First-principles data

KNa4In2 [C2/m] by r2SCAN => E_f -0.10 eV/atom
HgAlO2 [P63/mmc] by r2SCAN => E_f -2.02 eV/atom